Simulation summary

DFT-LDA gives La3FeAl2O9 [P4/mmm] (-3% biaxial strain in the (001) plane) (remark: doubtful) a magnetization M of 0.2 μB per atom.
PET-OMAD-S (machine-learned potential) gives a nanosheet of SnSSe (biaxial in-plane strain ε = +2%) a lowest Γ-point phonon frequency excluding acoustic modes (imaginary reported as negative) of 132.3 cm⁻¹.
DFT (PBEsol) gives rhombohedral ordered In0.5Al0.5As0.5Sb0.5 [R3m] (+4.5% shear, axes [0001] and [11-20]) a mean nearest-neighbor separation of 2.605 Å, a min. Al–1NN distance of 2.562 Å and a d_max from Al to its first coordination shell of 2.658 Å.
r²SCAN+rVV10 gives HfPt3Si4 [Pm] a heat of formation of -0.6 eV atom⁻¹.
r²SCAN+rVV10 gives monoclinic InSe ((001) biaxial strain, ε = +2.4%) a strain-induced change in total energy of 6.219 meV per atom and a direction-averaged in-plane stress σip (positive for tension) of 1.577 GPa.
r2SCAN meta-GGA predicts that ZrTiN2 [P4/mmm] (-1.5% uniaxial strain along [001]) has a mean density of states in a window of roughly ±0.2 eV centred on EF of 0.405 states/eV per atom, a mean Fermi speed of 7.541 10⁵ m/s, a strain-induced change in total energy of 4.264 meV per atom and a uniaxial stress σ (positive in tension) of -8.409 GPa.
DFT (PBE) predicts that a sheet of SnS2 has a computed band-gap energy of 1.6 eV.
HSE06 hybrid DFT predicts that trigonal YSc2N3 [P-3m1] (remark: doubtful: the step to a band edge, which was taken from another method's bands, may not hold here) has a computed Eg^dir of 1.793 eV.
PBE+U gives monoclinic ordered Hf0.5Zr0.5O2 [Pc] (remark: doubtful) a reciprocal of the direction-averaged inverse hole effective mass of 2.422 m_e.
PET-OMAD-S (machine-learned potential) gives In2PSb [P-4m2] a heat of formation of 0.1 eV atom⁻¹.
DFT (PBE) gives hexagonal TaNbCN [P-6] (-1% strain applied along the [0001] axis) a length of lattice vector a of 5.292 Å, a cell length c of 5.866 Å, a density ρ of 10.50 g/cm³, a mean nearest-neighbor separation of 2.109 Å, a min. C–1NN distance of 2.115 Å and a d_max from C to its first coordination shell of 2.171 Å.
GLLB-SC gives monoclinic Zn3Sb2S2Cl8 [C2/m] a reciprocal of the direction-averaged inverse hole effective mass of 1.817 m_e.
DFT-LDA gives Ni4SiGe3 [P21/m] (-0.8% biaxial strain in the (010) plane) a length of lattice vector a of 5.204 Å, a lattice parameter b of 3.406 Å, a cell length c of 11.21 Å, a density ρ of 8.038 g/cm³, a mean nearest-neighbor separation of 2.285 Å and a min. Ni–1NN distance of 2.249 Å.
DFT (PBE) predicts that rhombohedral InGaO3 [R-3] has a computed Eg^dir of 2.002 eV. When InGaO3 (β-Ga2O3 type, C2/m) is measured, the band gap is 3.3 eV (approximate).
SevenNet-0+D3(BJ) (machine-learned potential) predicts that rhombohedral Sb2S3 [R-3m] (remark: without LO-TO splitting) has a highest optical phonon frequency at Γ of 299 cm⁻¹.
DFT (PBE) gives trigonal Pb2MgS2Se [P3m1] a heat of formation of -0.8 eV atom⁻¹.
PET-OMat-S (machine-learned potential) gives Co5Ni2SiGe3 [P-6m2] a modulus of rigidity (Hill average) of 57.64 GPa, a VRH-averaged elastic modulus E of 155.4 GPa, a C11 of 264.1 GPa, a C12 of 172.5 GPa, a C13 of 97.21 GPa and a C33 of 275.3 GPa.
DFT (PBE) predicts that orthorhombic KAg2Cl3 [Immm] (fixed KNa2Cl3 cell) has a computed band-gap energy of 1.7 eV.
PBE+U gives Sr2InVO5 [Ima2] an atomic volume of 15 A^3/atom.
GFN1-xTB (tight binding) gives trigonal B3AlN2As2 [P3m1] an atomic volume of 11 A^3/atom.
DFT (PBE) gives monoclinic ScTaO4 [P21] (-0.5% strain applied along the [100] axis) (remark: doubtful) a reciprocal of the direction-averaged inverse hole effective mass of 3.247 m_e.
optB88-vdW predicts that rhombohedral PbGe4Se3Te2 [R3m] ((0001) in-plane biaxial strain of +2.4%, no out-of-plane cell relaxation) has a reciprocal of the direction-averaged inverse hole effective mass of 0.474 m_e, a strain-induced change in total energy of 9.675 meV per atom and a direction-averaged in-plane stress σip (positive for tension) of 2.199 GPa.
SevenNet-0 (machine-learned potential) predicts that tetragonal Sr2TiRuO6 [I4/m] ((001) biaxial strain, ε = +2.4%) has an atomic volume of 13 A^3/atom.
DFT (PBEsol) gives A-type Y2O3 [P-3m1] a total (electronic + ionic) dielectric constant of 19. In the lab, Y2O3 (cubic, Ia-3) shows a static permittivity of 15.